Task: estimate the PBEsol ΔSCF on r2SCAN+rVV10 geometries result for a Mo atom (bonded to 6 F) of intact adsorbed MoF6 on Mo(110) slab with a p(2×1) array of O adatoms in threefold-coordinated hollows (½ monolayer) (coverage 0.89 per nm²) (remark: its lab check passed, but had no case like this; partly dissociated, with a bond stretched by over 18%; at best metastable, as a reacted form is lower; a bond of the surface opens; about the mean of a spin-split line; less sure for a transition metal in a compound).
Answer: Mo 3d5/2 binding energy (referenced to the Fermi level, calibrated to one measured line) 229.60 eV and Mo 3d5/2 binding energy shift relative to the substrate peak 1.71 eV